DFT results

Vanadium in an interstitial position in TaN (P-62m) was studied in r2SCAN (remark: not checked against measurements; may not be converged with the cell's size), where its solution energy (against bulk V) equals 7.76 eV.

Zn_i in amorphous La2Si2O7 (charge state +2, EF at midgap, averaged over the lowest-energy site of each cell) was studied in r²SCAN+rVV10 on r²SCAN geometries (remark: not checked against measurements; a learned potential made the glass), where its solution energy (against bulk Zn) equals -0.84 eV and its solution energy (against a free Zn atom) equals -2.53 eV.

Ru on Al's site in IrAl (Pm-3m) was studied in RPBE on r²SCAN geometries (remark: not checked against measurements), where its solution energy (against bulk Ru and bulk Al) equals 3.51 eV.

Cr on Ti's site in Ti2CN (I41/amd) (an ordered alloy) was studied in RPBE on r²SCAN geometries (remark: not checked against measurements), where its solution energy (against bulk Cr and bulk Ti) equals 2.40 eV.

Be substituting for Mo (Be_Mo) in Mo3Si (Pm-3n) was studied in r2SCAN (remark: not checked against measurements), where its solution energy (against bulk Be and bulk Mo) equals 1.51 eV.

Bi on N's site in TiTaN2 (I41/amd) (an ordered alloy) was studied in PBEsol on r²SCAN geometries (remark: not checked against measurements), where its solution energy (against bulk Bi and N2) equals 12.27 eV.

Within r2SCAN, Sb in an interstitial position (Sb_i) in TaSi2 (P6222) (remark: not checked against measurements; it pushes an atom of Si off its site) is found to have a solution energy (against bulk Sb) of 5.88 eV.

One Ne atom in GeS2 (amorphous) (lowest-energy site in one cell, centered 3.21 Å from the nearest atom of the pristine glass, shortest contact Ne–S 3.21 Å) was studied in r²SCAN+rVV10 (remark: not checked against measurements; a learned potential made the glass), where its solution energy (from the free gas, negative if bound) equals -0.12 eV and its zero-point correction to the solution energy equals 0.01 eV.